{"formula": "monoclinic HfO2", "case": "strontium–scandium defect pair (SrHf–ScHf)", "xc": "hybrid DFT (HSE06)", "metastable (3−/2−) defect level above the top of the valence band [eV]": 1.66, "metastable (3−/2−) defect level below the bottom of the conduction band [eV]": 4.02}